First-principles data

r²SCAN on r²SCAN+rVV10 geometries predicts that reacted Ta(NMe2)5 (split into C8H24N4Ta (on Al and O) and C2H6N (on Al)) on clean α-Al2O3(0001) surface (adsorbate coverage of 0.73 per nm²) (remark: other products may be lower) has an adsorbate-induced VL shift vs. the surface before adsorption of -0.99 eV.
r²SCAN on r²SCAN+rVV10 geometries gives intact adsorbed AlMe2Cl on α-cristobalite SiO2(101) with 4.9 F per nm² (coverage 0.61 per nm²) an adsorbate-induced VL shift vs. the surface before adsorption of 0.08 eV.